First-principles data

Task: estimate the rev-vdW-DF2 result for substitutional Ca on the W site in freestanding 2H-WS2 monolayer (remark: a lower bound, as the guest's own compounds aren't counted; not checked against measurements).
Answer: neutral defect formation energy (W-rich, Ca from fcc Ca) 2.62 eV and neutral defect formation energy (S-rich, Ca from fcc Ca) 0.13 eV

Q: What does HSE06 give for an adatom of S on free-standing monolayer 1T-PtSe2 (remark: depends on the cell's size; a hybrid suits the metal reservoir poorly; not checked against measurements)?
A: The charge-neutral formation energy, α-S reference is 0.60 eV.

Task: estimate the HSE06 result for an adsorbed Ti atom on free-standing monolayer 2H-WSe2 under 2% biaxial compressive strain (remark: the same atoms are lower as another defect; not checked against measurements).
Answer: charge-neutral formation energy, hcp Ti reference 3.12 eV